1. K4Ta3NbO12 (space group R-3m, #166): DFT-HSE06 calculated band gap 3.36 eV
2. KLiCd3S4 (space group P3m1, #156): HSEsol calculated band gap 2.43 eV
3. NpCu2Ge2 (space group I4/mmm, #139): DFT-r2SCAN calculated band gap 0.00 eV
4. Cs2NaAu6Bi (space group Fm-3m, #225): DFT-HSE06 calculated band gap 0.00 eV
5. Mn3O2F2 (space group C2/m, #12): DFT-r2SCAN calculated band gap 0.27 eV
6. Nb4Te17I4 (space group C2/c, #15): DFT-HSE06 calculated band gap 1.44 eV
7. LiHS (space group C2, #5): DFT-HSE06 calculated band gap 4.77 eV
8. layered antiperovskite Li7O2Br3 (space group I4/mmm): r²SCAN0 calculated band gap 7.27 eV